Calculated properties

| formula | symmetry | system | theory | bulk modulus [GPa] |
|---|---|---|---|---|
| BaCu2O2 | I41/amd, #141 | - | r2SCAN | 76 |
| Ni7O8 | Fm-3m, #225 | - | r²SCAN+U | 191 |
| Ba3(AsO4)2 (barium orthoarsenate) | R-3m, #166 | - | r2SCAN | 78 |
| ordered CdGe0.5Si0.5P2 | I-4, #82 | - | r²SCAN+rVV10 | 81 |
| ZrMnSi2 | Pbam | - | r2SCAN | 137 |
| Hf3Co2Si3 | Cmcm, #63 | non-spin-polarized | r2SCAN | 185 |
| PtCrO4 | Cmmm, #65 | - | r²SCAN+U | 240 |
| KMgAs | P4/nmm, #129 | - | r2SCAN | 30 |